Simulation summary

| crystal | space group | case | functional | median mean free path of heat-carrying phonons [nm] | v_median of heat-carrying phonons [km s⁻¹] | median lifetime of heat-carrying phonons [ps] |
|---|---|---|---|---|---|---|
| pyrochlore Er₂Ru₂O₇ | - | temp. 600 K | r2SCAN meta-GGA | 17 | 2.9 | 6.0 |
| BiGeSbO₆ | P3̄1c, trigonal | temp. 600 K | r2SCAN meta-GGA | 7.6 | 2.4 | 4.1 |
| Cu₃NbTe₂S₂ | Cmm2, orthorhombic | temp. 600 K | r2SCAN meta-GGA | 35 | 1.9 | 18 |
| ErMn2O5 | Pbam | at 600 K | r²SCAN+U | 33 | 3.3 | 7.7 |